DFT results

## SiMe3Cl adsorbed on Ru(0001), with a quarter layer of O in hcp hollows (2×2), molecular adsorption, coverage 0.99 nm⁻²
vdW-DF2 results
remark: at best metastable, as a reacted form is lower in r2SCAN+rVV10
shortest adsorbate–surface Cl–Ru distance: 2.79 angstrom